K2AgBiCl6 (110) surface (No. 225); r2SCAN+rVV10 (remark: perhaps lowered by a distortion); surface energy: 0.22 J/m2
In5SnSb3Te (No. 20); the study of doping limits (r2SCAN+rVV10, against HSE06's band edges); p-type doping limit above the valence-band top: 0.27 eV; n-type doping limit below the conduction-band bottom: -0.15 eV